Computed values

Hf2GaSb3 in P-4m2; Eliashberg theory (on r2SCAN's linear response, with PBEsol's spin-orbit correction); r2SCAN λ⟨ω²⟩ with spin-orbit correction where applied 105 meV²; ω_log 13.3 meV
Zr5Sn3N in P63/mcm; Eliashberg theory (on r2SCAN's linear response, with PBEsol's spin-orbit correction); r2SCAN λ⟨ω²⟩ with spin-orbit correction where applied 195 meV²; logarithmic average phonon frequency ω_log in r2SCAN, including any spin-orbit correction 16.0 meV